First-principles data

Pb2HfNbO6 [P4/mmm, no. 123], (100) in-plane biaxial strain of +2.25%
functional: PBE
remark: doubtful
electronic density of states near the Fermi level (within about 0.2 eV): 0.354 states/eV per atom